DFT results

| Formula | System | Functional | Remark | Quadrupole interaction constant C_Q of the ⁷¹Ga nucleus [MHz] | Asymmetry ηQ of the quadrupole coupling tensor |
|---|---|---|---|---|---|
| low-density a-InGaZnO4 (ρ = 5.24 g/cm³) | Ga atom (bonded to 4 O; 3.75 Å from the defect) at interstitial H (charge -1; as H on metal; nearest metals In at 1.9 Å, In at 2.1 Å, Ga at 3.1 Å, Ga at 3.1 Å and Zn at 3.4 Å) | DFT (r2SCAN) | such values missed their lab check; a learned potential made the glass; usually not the lowest form at this charge | -8.9 | 0.53 |